Simulation summary

When Mg-Zr co-doped h-BN-like Al0.75Sc0.25N (8.33% Mg, 8.33% Zr of cation sites), constrained to be planar (stress-free, one quasi-random Al28Sc12Zr4Mg4N48 cell) is calculated with r²SCAN+rVV10, the volume per cation site is 22.43 Å³ and the c/a ratio is 1.254. When tetragonal (P42/nmc) ZrO2 with La on 9.38% of the cation sites and V on 9.38% of the cation sites (stress-free, one quasi-random Zr26La3V3O64 cell) is calculated with r²SCAN+rVV10 (remark: the tetragonal cell is distorted, and is tetragonal only on average), the volume per cation site is 34.67 Å³. When ZB ZnO containing hafnium dopants on 4.17% of cation sites and compensating cation vacancies at a site fraction of 4.17% (stress-free, one quasi-random Zn44Hf2O48 cell) is calculated with r²SCAN+rVV10, the volume per cation site is 23.28 Å³. We ran r²SCAN+rVV10 on ferroelectric orthorhombic (Pca2_1) ZrO2 with 1.56% uncompensated oxygen vacancies (per O site) (clamped to the polar phase's (111) plane at 0% biaxial strain, in its own lowest orientation, Zr32O63 cell) and found that its volume per cation site is 33.83 Å³ and its mean in-plane stress (positive if tensile) is 0.0 GPa. When wurtzite GaN with Zn on 8.33% of the cation sites and Zr on 8.33% of the cation sites ((0001) film at 0% biaxial strain, one quasi-random Ga40Zn4Zr4N48 cell, lowest unconstrained path found for polarization reversal in 48 formula units) is calculated with r²SCAN+rVV10, the volume per cation site (at the transition state) is 23.80 Å³, the c/a ratio (at the transition state) is 1.641 and the theoretical band gap (at the transition state) is 1.91 eV. When Pbca-phase ZrO2:Sc (Sc on 6.25% of cation sites) with compensating vacancies on 1.56% and further uncompensated vacancies on 3.12% of O sites (stress-free, one quasi-random Zr30Sc2O61 cell) is calculated with r²SCAN+rVV10, the volume per cation site is 33.48 Å³. We ran r²SCAN+rVV10 on wurtzite Al0.75Sc0.25N with silicon substituted on 6.25% of cation sites and a compensating cation-vacancy concentration of 2.08% of cation sites ((0001) film at +3% biaxial strain, one quasi-random Al32Sc12Si3N48 cell, uniform polarization reversal through the layered hexagonal structure) and found that its volume per cation site (at the transition state) is 20.59 Å³, its c/a ratio (at the transition state) is 1.313 and its theoretical band gap (at the transition state) is 2.23 eV. We ran r²SCAN+rVV10 on the polar Pca2₁ phase of HfO2 with 6.25 cat.% Ca and compensating vacancies on 3.12% of O sites ((111) film at +2% biaxial strain, one quasi-random Hf30Ca2O62 cell, uniform polarization reversal through the tetragonal structure) (remark: the tetragonal structure is distorted) and found that its volume per cation site (at the transition state) is 33.99 Å³ and its theoretical band gap (at the transition state) is 4.19 eV. When Ge/Ce co-doped tetragonal Hf0.5Zr0.5O2 (P42/nmc) with 6.25% Ge and 6.25% Ce on the cation sites (stress-free, one quasi-random Hf14Zr14Ge2Ce2O64 cell) is calculated with r²SCAN+rVV10, the volume per cation site is 33.36 Å³. When polar o-ZrO2 co-doped on the cation sublattice with Y (6.25%) and V (6.25%) (stress-free, one quasi-random Zr28Y2V2O64 cell, uniform polarization reversal through the tetragonal structure) is calculated with r²SCAN+rVV10, the volume per cation site (at the transition state) is 34.31 Å³ and the theoretical band gap (at the transition state) is 2.42 eV. We ran r²SCAN+rVV10 on wurtzite AlN with 8.33% Mg and 8.33% Si on the cation sublattice ((0001) film at -3% biaxial strain, one quasi-random Al40Mg4Si4N48 cell, uniform polarization reversal through the layered hexagonal structure) and found that its volume per cation site (at the transition state) is 18.45 Å³, its c/a ratio (at the transition state) is 1.553 and its theoretical band gap (at the transition state) is 3.99 eV. We ran r²SCAN+rVV10 on Mg/Ta co-doped tetragonal HfO2 (P42/nmc) with 3.12% Mg and 6.25% Ta on the cation sites (stress-free, one quasi-random Hf29Ta2MgO64 cell) and found that its volume per cation site is 32.95 Å³.